When ZnNiZr [P-62m, No. 189] is calculated with r2SCAN, the average partial charge on zirconium by Bader partitioning is 1.54 e, the average partial charge on nickel by Bader partitioning is -1.18 e and the average partial charge on zinc by Bader partitioning is -0.36 e. When Pd5Se4 [P21/c, No. 14] is calculated with r2SCAN, the average partial charge on palladium by Bader partitioning is 0.14 e and the average partial charge on selenium by Bader partitioning is -0.17 e. We ran r²SCAN+rVV10 on C8H8AgF3N4O3S [P-1, No. 2] and found that its average partial charge on silver by Bader partitioning is 0.67 e, its average partial charge on carbon by Bader partitioning is 0.68 e, its average partial charge on oxygen by Bader partitioning is -1.39 e, its average partial charge on nitrogen by Bader partitioning is -1.06 e, its average partial charge on hydrogen by Bader partitioning is 0.10 e and its average partial charge on sulfur by Bader partitioning is 3.52 e. When ZnNi2La2 [Immm, No. 71] is calculated with r2SCAN, the average partial charge on lanthanum by Bader partitioning is 1.13 e, the average partial charge on nickel by Bader partitioning is -0.89 e and the average partial charge on zinc by Bader partitioning is -0.49 e. We ran r2SCAN on In4Zr2Sc3 [C2/m, No. 12] and found that its average partial charge on scandium by Bader partitioning is 1.27 e, its average partial charge on zirconium by Bader partitioning is 0.60 e and its average partial charge on indium by Bader partitioning is -1.25 e. We ran r²SCAN+rVV10 on In4HgTe3 [Pmn21, No. 31] and found that its average partial charge on mercury by Bader partitioning is -0.50 e, its average partial charge on indium by Bader partitioning is 0.65 e and its average partial charge on tellurium by Bader partitioning is -0.70 e. When CeGdAs [I4/mmm] is calculated with r2SCAN, the average partial charge on cerium by Bader partitioning is 0.45 e, the average partial charge on gadolinium by Bader partitioning is 1.37 e and the average partial charge on arsenic by Bader partitioning is -1.82 e. We ran r²SCAN+rVV10 on TiZr2Te6 [C2/m, No. 12] and found that its average partial charge on zirconium by Bader partitioning is 1.74 e, its average partial charge on titanium by Bader partitioning is 1.51 e and its average partial charge on tellurium by Bader partitioning is -0.83 e. We ran r²SCAN+rVV10 on RuLaSb2 [P4/nmm, No. 129] and found that its average partial charge on lanthanum by Bader partitioning is 1.53 e, its average partial charge on ruthenium by Bader partitioning is -0.63 e and its average partial charge on antimony by Bader partitioning is -0.45 e. We ran r2SCAN on NaNiUS3 [Cmcm] and found that its average partial charge on sodium by Bader partitioning is 0.89 e, its average partial charge on nickel by Bader partitioning is 0.37 e, its average partial charge on uranium by Bader partitioning is 2.02 e and its average partial charge on sulfur by Bader partitioning is -1.09 e. We ran r2SCAN on Fe5GdP3 [Pnma, No. 62] and found that its average partial charge on gadolinium by Bader partitioning is 1.53 e, its average partial charge on iron by Bader partitioning is 0.42 e and its average partial charge on phosphorus by Bader partitioning is -1.22 e. We ran r2SCAN on AlIr5Ti2B2 [P4/mbm, No. 127] and found that its average partial charge on titanium by Bader partitioning is 1.61 e, its average partial charge on iridium by Bader partitioning is -1.13 e, its average partial charge on aluminum by Bader partitioning is 2.22 e and its average partial charge on boron by Bader partitioning is 0.10 e. We ran r²SCAN+U on Rb4La3PuO8 [R-3m] and found that its average partial charge on rubidium by Bader partitioning is 0.80 e, its average partial charge on lanthanum by Bader partitioning is 2.04 e, its average partial charge on plutonium by Bader partitioning is 2.03 e and its average partial charge on oxygen by Bader partitioning is -1.42 e. When Rh3MgTl2F12 [R-3m, No. 166] is calculated with r2SCAN, the average partial charge on thallium by Bader partitioning is 0.91 e, the average partial charge on magnesium by Bader partitioning is 1.80 e, the average partial charge on rhodium by Bader partitioning is 1.56 e and the average partial charge on fluorine by Bader partitioning is -0.69 e. When VTl2Br4Cl2 [C2/m, No. 12] is calculated with r²SCAN+U+rVV10, the average partial charge on thallium by Bader partitioning is 0.74 e, the average partial charge on vanadium by Bader partitioning is 1.81 e, the average partial charge on bromine by Bader partitioning is -0.55 e and the average partial charge on chlorine by Bader partitioning is -0.55 e. We ran r2SCAN on Al2Pt2Sr [P4/nmm, No. 129] and found that its average partial charge on strontium by Bader partitioning is 1.42 e, its average partial charge on platinum by Bader partitioning is -2.52 e and its average partial charge on aluminum by Bader partitioning is 1.81 e. We ran r²SCAN+U on perovskite-type VCdO3 and found that its average partial charge on cadmium by Bader partitioning is 1.37 e, its average partial charge on vanadium by Bader partitioning is 2.22 e and its average partial charge on oxygen by Bader partitioning is -1.20 e. When AlInCu2Rh2Zr2 [P-4m2, No. 115] is calculated with r2SCAN, the average partial charge on zirconium by Bader partitioning is 1.60 e, the average partial charge on rhodium by Bader partitioning is -1.73 e, the average partial charge on copper by Bader partitioning is -0.60 e, the average partial charge on indium by Bader partitioning is 0.10 e and the average partial charge on aluminum by Bader partitioning is 1.35 e. When Ru3Ca2B5 [C2, No. 5] is calculated with r2SCAN, the average partial charge on calcium by Bader partitioning is 1.41 e, the average partial charge on ruthenium by Bader partitioning is -0.40 e and the average partial charge on boron by Bader partitioning is -0.33 e. When Rb2K3InPb8 [R-3m] is calculated with r2SCAN, the average partial charge on rubidium by Bader partitioning is 0.72 e, the average partial charge on potassium by Bader partitioning is 0.77 e, the average partial charge on indium by Bader partitioning is -0.06 e and the average partial charge on lead by Bader partitioning is -0.46 e. When La4Si2O7Se3 [I41/amd, No. 141] is calculated with r2SCAN, the average partial charge on lanthanum by Bader partitioning is 2.07 e, the average partial charge on silicon by Bader partitioning is 3.31 e, the average partial charge on oxygen by Bader partitioning is -1.60 e and the average partial charge on selenium by Bader partitioning is -1.23 e. When ZnCoF5 [P21/c] is calculated with r²SCAN+U, the average partial charge on zinc by Bader partitioning is 1.55 e, the average partial charge on cobalt by Bader partitioning is 2.02 e and the average partial charge on fluorine by Bader partitioning is -0.71 e. When MgSc2Y [P4mm, No. 99] is calculated with r2SCAN, the average partial charge on yttrium by Bader partitioning is 0.71 e and the average partial charge on magnesium by Bader partitioning is -0.73 e. When Au2K4SbP [Amm2, No. 38] is calculated with r²SCAN+rVV10, the average partial charge on potassium by Bader partitioning is 0.76 e, the average partial charge on gold by Bader partitioning is -0.61 e, the average partial charge on antimony by Bader partitioning is -0.85 e and the average partial charge on phosphorus by Bader partitioning is -0.95 e.